Calculated properties

| compound | space group | system | method | remark | result |
|---|---|---|---|---|---|
| AgCu3O2 | Cmce, No. 64 | -1% uniaxial deformation along [100] | WC | - | theoretical band gap 0.44 eV |
| ordered Hf0.5Ti0.5SeTe | - | atomically thin sheet, uniaxial ε = +1.5% along the shortest lattice translation | PBEsol | doubtful | work function 4.93 eV |